O6 Ra2 Te1 Zn1 (Fm-3m); DFT (r2SCAN); number of 2p electrons per oxygen atom in filled states 5.2; barycentre of the filled part of the O 2p band referenced to the valence band edge E_v -1.75 eV